Computed values

rev-vdW-DF2 predicts that interstitial O in the Ru(0001) subsurface (adsorbate density 15.7 O nm⁻² (9/cell), lowest-energy subsurface position of the weakest-bound atom for depths down to 2.15 Å, remaining adsorbates on the surface) has an O height above the topmost atoms of the clean surface of -1.25 angstrom, a d_min(O–Ru) of 1.91 angstrom, a shortest distance from this oxygen atom to another oxygen atom of the layer of 3.30 angstrom and an AIM atomic charge q_O of -0.90 e.